First-principles data

When the gas-phase dissociation ZnMe2(PMe3) → ZnMe2 + PMe3 is calculated with ωB97M-V//ωB97X-D3(BJ) (remark: not checked against measurements), the bond dissociation energy at 0 K is 0.26 eV.
When the reaction CH2C(CH2)CHO* → CH2C(CH2)CO* + H* on Ru(0001) is calculated with rev-vdW-DF2, the C-H distance in the transition state (breaking bond) is 1.53 Å, the magnitude of the transition state's imaginary frequency (rigid slab) is 705 cm-1, the net Bader charge on the adsorbate in the transition state is -0.78 e and the zero-point correction to the forward barrier is -0.14 eV.
When the reaction Al(C2H5)* → Al* + C2H5* on Al-terminated Al3Ta(110) is calculated with RPBE//rev-vdW-DF2 (remark: this method puts whole depositions too far uphill), the reaction energy (each species adsorbed separately) is -0.07 eV.
When an ordered monolayer of the amine C8H19N (R-NH2 → RNH2*, R = octyl) on clean (001) surface of monoclinic WO₃ (3.69 molecules per nm², 2 per cell) is calculated with BEEF-vdW on rev-vdW-DF2 geometries (remark: not checked against measurements), the reaction energy per molecule (from the uncoated surface and the gas, negative if favourable) is -1.52 eV.
When Zn at the Σ9 (221)[1-10] symmetric tilt grain boundary in bcc Mo (substituting for Mo, 3.36 solute atoms per nm²) is calculated with PBEsol + Landauer transport (remark: the same calculation in r2SCAN missed its lab check on pure metals' clean boundaries; may not be converged), the specific resistance added to the clean boundary's is 0.132 fΩ m², the specific resistance is 0.978 fΩ m², the mean electron reflection probability is 54.8 % and the Landauer conductance per area is 0.5600 ×10¹⁵ S/m².
We ran r2SCAN on a Zn atom (neighbours O at 1.93, 1.96, 2.02 and 2.07 Å; nearest metal In at 2.86 Å; 4.72 Å from the defect) at an O vacancy holding one H (charge 0; as H on metal; the missing O was bonded to 2 In and 2 Zn; nearest metals In at 1.8 Å, In at 2.0 Å, In at 2.5 Å, Zn at 2.5 Å and Zn at 2.8 Å) in amorphous oxide with a metal composition of In:Ga:Zn = 5:1:6 (remark: a learned potential made the glass; it may ionize in a larger cell; this form is never the stable one in HSE06) and found that its net s spin on the atom (in its PAW sphere) is 0.003 electrons, its net p spin on the atom (in its PAW sphere) is 0.002 electrons and its net d spin on the atom (in its PAW sphere) is 0.002 electrons.
When the ZrCl₄ adsorption complex on an isolated two-dimensional WSe₂ single layer (coverage 0.66 per nm², intact) is calculated with RPBE-D3//r2SCAN+rVV10 (remark: not checked against measurements), the adsorption energy (negative if bound) is -0.54 eV.
We ran LAK on r2SCAN geometries on an O atom (bonded to 2 Ga and 1 Zn; 3.48 Å from the defect) at interstitial H (charge -1; as a hydroxyl; nearest metals Zn at 2.4 Å, Ga at 2.7 Å, In at 2.8 Å, In at 2.9 Å and Zn at 3.3 Å) in amorphous InGaZnO₄ (remark: such values missed their lab check; a learned potential made the glass; metals trap two of the electrons, and in HSE06 such forms are almost never as stable as charge +1; includes a lasting rearrangement of the glass) and found that its quadrupole coupling C_Q of ¹⁷O is 4.06 MHz.
When diethyl disulfide adsorbed on NH₂/NH-terminated amorphous Si₃N₄ (4.3 NH₂/nm², 4.3 NH/nm²) (1.16 nm² cell, gas at 10 Pa) is calculated with transition-state theory on optB88-vdW//r2SCAN+rVV10 (remark: not checked against measurements; one patch of a glass that a learned potential made; the slab has a lower form), the log10 of the equilibrium fractional coverage by the intact molecule, ignoring reactions (250 °C) is -5.4.
When a hafnium substitutional on carbon in 3C-SiC (charge +2, Hf relaxed off the site, like an interstitial beside a vacancy, no free-carrier scattering, 1e20 defects/cm³) is calculated with r2SCAN + T-matrix and Boltzmann transport (remark: this method missed its lab check on dopants that give free carriers; the defect's scattering is probably a little low; may not be converged in the phonon mesh), the reduction of the lattice thermal conductivity at 300 K is 77 % and the added thermal resistivity at 300 K is 6.5 m K/kW.
When CH₃C(CH₂)CH₃ on the Al-terminated (110) surface of Al₃Ti is calculated with detailed balance with unit sticking on optB88-vdW//rev-vdW-DF2 (remark: the same calculation in rev-vdW-DF2 missed its lab check on binding energies), the log10 of the desorption rate constant in s⁻¹ (200 °C) is 10.3, the log10 of the desorption rate constant in s⁻¹ (300 °C) is 11.1 and the log10 of the desorption rate constant in s⁻¹ (400 °C) is 11.7.
When the unimolecular decomposition of SiF₄(NH₃)(g) to SiF₃(NH₃)(g) and F(g) is calculated with ωB97M-V//ωB97X-D3(BJ) (remark: not checked against measurements), the bond dissociation energy at 0 K is 6.88 eV.